Computed values

Compound & Case & Theory & Remark & Result \\
\hline
hydroxylated (010) face of beta-Ga2O3, originally bearing 5.8 terminal and 5.8 bridging OH per square nanometer, of which 0.7 per square nanometer are replaced by fluorine & 1.37 nm² cell & r2SCAN+rVV10 & - & mean Bader charge before the modification (surface Ga bonded to 1 F of the added atoms) 2.00 e; mean Bader charge after the modification (surface Ga bonded to 1 F of the added atoms) 2.03 e; mean length of the intact back bonds to O before the modification (surface Ga bonded to 1 F of the added atoms) 1.937 Å; mean length of the intact back bonds to O after the modification (surface Ga bonded to 1 F of the added atoms) 1.933 Å \\
rutile-type TiO2(110) slab with 7.8 HF per nm² adsorbed on its originally bare surface & 1.15 nm² cell & r2SCAN+rVV10 & a rebuilt layer, which a real surface needn't reach; sensitive to the slab's thickness & mean Bader charge before the modification (lifted surface O bonded to 3 H of the added atoms) -1.04 e; mean Bader charge after the modification (lifted surface O bonded to 3 H of the added atoms) -1.21 e \\